First-principles data

Task: estimate the GGA-PBEsol result for a (010)-oriented surface of NbRu2NiAl2 (space group No. 38) (slab thickness = 6.3 Å).
Answer: surface energy γ 2.31 J/m²

Task: estimate the PET-OMAD-S (machine-learned potential) result for a (001)-oriented surface of Rh2In9 (space group No. 14) (slab thickness = 4.8 Å).
Answer: surface energy γ 0.93 J/m²